Computed values

At the PBE level, LaMg3 (Fm-3m) shows a density of states within about 0.2 eV of the Fermi level of 0.517 states/eV per atom and a mean Fermi velocity of 5.489 10⁵ m/s.

According to revPBE+D3(BJ), Ag₃Cd (P6₃/mmc) (remark: doubtful) has a density of states within about 0.2 eV of the Fermi level of 0.204 states/eV per atom.

At the GFN1-xTB (tight binding) level, PbSi₇ (R3m) shows a density of states within about 0.2 eV of the Fermi level of 0.231 states/eV per atom.

According to PBE, RuMoCN (P6̄m2) (P = 2 GPa) has a density of states within about 0.2 eV of the Fermi level of 0.684 states/eV per atom.

At the LDA level, VReSTe₃ (P3m1) (P = 3 GPa) shows a density of states within about 0.2 eV of the Fermi level of 0.899 states/eV per atom.

At the LDA level, Si4GeC3 (P-43m) (+2% uniaxial strain along [111]) (remark: doubtful) shows a density of states within about 0.2 eV of the Fermi level of 0.103 states/eV per atom.

According to PBEsol+D3(BJ), ordered In₀.₅Ga₀.₅ (Aem2) (uniaxially strained by -1.2% along [001]) has a density of states within about 0.2 eV of the Fermi level of 0.239 states/eV per atom.

According to PBEsol, Ag₂YTe₂F (Cmmm) (keeping the Na₂YTe₂F lattice) has a density of states within about 0.2 eV of the Fermi level of 0.188 states/eV per atom.

At the PBE+D3(BJ) level, LiCa₂Tl (Fm3̄m) shows a density of states within about 0.2 eV of the Fermi level of 0.513 states/eV per atom, a mean Fermi velocity of 3.500 10⁵ m/s, a shear modulus (Hill average) of 21.65 GPa, a Young's modulus (Hill average) of 52.31 GPa, an elastic constant C11 of 46.02 GPa and an elastic constant C12 of 21.80 GPa.

At the PBEsol level, TaNb₂N₃ (P3̄m1) shows a density of states within about 0.2 eV of the Fermi level of 0.455 states/eV per atom.

At the rSCAN level, PdCoGaAl (P4mm) (P = 8 GPa) shows a density of states within about 0.2 eV of the Fermi level of 0.323 states/eV per atom, a mean Fermi velocity of 6.502 10⁵ m/s, a spin polarisation near the Fermi level of 4.67 % and a largest spin moment on one atom of 0.891 μB.

At the PBEsol level, ZrVSi₂ (Pmc2₁) (keeping the ZrTiSi₂ lattice) shows a density of states within about 0.2 eV of the Fermi level of 0.728 states/eV per atom.

According to PBEsol, indium monosulfide (P6₃/mmc) has a density of states within about 0.2 eV of the Fermi level of 0.323 states/eV per atom, a mean Fermi velocity of 6.800 10⁵ m/s and an energy relative to the Pnnm structure of 132.3 meV/atom.

According to PBEsol, Ti4Al2CN (P-3m1) has a density of states within about 0.2 eV of the Fermi level of 0.441 states/eV per atom.

At the PBE+D3(BJ) level, SnHgSeTe (Pmm2) (+4.5% strain along [010], no Poisson relaxation) shows a density of states within about 0.2 eV of the Fermi level of 0.251 states/eV per atom, a mean Fermi velocity of 6.873 10⁵ m/s, an energy relative to the unstrained cell of 16.11 meV/atom and a uniaxial stress, positive in tension of 3.916 GPa.

At the PBE level, GeTiCSn (Pmm2) (+1% biaxial strain in the (001) plane) shows a density of states within about 0.2 eV of the Fermi level of 0.675 states/eV per atom, an energy relative to the unstrained cell of 1.087 meV/atom and a mean in-plane stress, positive in tension of 0.848 GPa.

According to PBE, Cu2ZrSb2 (P-3m1) has a density of states within about 0.2 eV of the Fermi level of 0.377 states/eV per atom.

According to r2SCAN, CoPdNi2Ge4 (Pm) has a density of states within about 0.2 eV of the Fermi level of 0.295 states/eV per atom.

According to revPBE, InAlAsSb (R3m) (applied [0001]–[112̄0] shear of +2.25%) (remark: doubtful) has a density of states within about 0.2 eV of the Fermi level of 0.026 states/eV per atom.

At the optB88-vdW level, WMoGe₂Si₂ (Cm) (-1.2% (010) biaxial strain) shows a density of states within about 0.2 eV of the Fermi level of 0.126 states/eV per atom.

According to PBE, ordered Sn₀.₇₅Si₀.₂₅ (P3m1) (remark: doubtful) has a density of states within about 0.2 eV of the Fermi level of 0.131 states/eV per atom.

According to r2SCAN, CsCuVN₂ (P4̄m2) has a density of states within about 0.2 eV of the Fermi level of 0.322 states/eV per atom and a spin polarisation near the Fermi level of 78.14 %.

According to PBEsol, TiTaC₂ (P4/mmm) (uniaxially strained by +1% along [100]) has a density of states within about 0.2 eV of the Fermi level of 0.297 states/eV per atom, a mean Fermi velocity of 6.845 10⁵ m/s, an energy relative to the unstrained cell of 1.681 meV/atom and a uniaxial stress, positive in tension of 5.003 GPa.

At the r2SCAN level, Pt₃Ag (Pm3̄m) (keeping the Pt₃Zn lattice) (remark: doubtful) shows a density of states within about 0.2 eV of the Fermi level of 0.814 states/eV per atom.

According to PBE+D3(BJ), copper indium oxide (P4mm) has a density of states within about 0.2 eV of the Fermi level of 0.301 states/eV per atom and a mean Fermi velocity of 5.553 10⁵ m/s.

At the LDA level, TiTaN2 (P-6m2) (at 2 GPa) shows a density of states within about 0.2 eV of the Fermi level of 0.426 states/eV per atom and a mean Fermi velocity of 3.961 10⁵ m/s.

According to revPBE, HfZrNbN3 (Imm2) (+2.25% biaxial strain in the (100) plane, other dimensions held) has a density of states within about 0.2 eV of the Fermi level of 0.364 states/eV per atom, an energy relative to the unstrained cell of 22.10 meV/atom and a mean in-plane stress, positive in tension of 12.43 GPa.

According to vdW-DF2, Au₈S (F4̄3m) (P = 6 GPa) has a density of states within about 0.2 eV of the Fermi level of 0.123 states/eV per atom.

At the PBEsol level, calcite-type iron borate (spin-restricted) shows a density of states within about 0.2 eV of the Fermi level of 0.880 states/eV per atom and an energy relative to the ferromagnetic start of 103.3 meV per Fe atom.

At the PBEsol level, LuInN₂ (P4/mmm) (keeping the LaInN₂ lattice) shows a density of states within about 0.2 eV of the Fermi level of 0.190 states/eV per atom and a mean Fermi velocity of 2.592 10⁵ m/s.

According to PBE, ZrGa2-type TiAl₂ (uniaxially strained by -1% along [010]) has a density of states within about 0.2 eV of the Fermi level of 0.447 states/eV per atom, an energy relative to the unstrained cell of 0.895 meV/atom and a uniaxial stress, positive in tension of -1.788 GPa.

According to revPBE, a free-standing 2D crystal of SrHfTe₆ (biaxially strained in plane by +1%) has a density of states within about 0.2 eV of the Fermi level of 0.386 states/eV per atom.